Within DFT-PBEsol, Ge substituting for C (site 3 of 3) in KHgC3N3S3 in P21/m (1 in 12) (remark: doubtful: the cell isn't fully relaxed) is found to have a calculated widest gap in the density of states around E<sub>F</sub> of 1.337 eV and a calculated gap between the highest occupied and lowest unoccupied levels of 1.337 eV.